* K$_{2}$SeS in P6$_{3}$mc: HSE06 hybrid DFT (remark: doubtful: it includes the strain energy of another functional's geometry) formation energy referenced to the P63/mmc phases of KS and KSe 10.87 meV/atom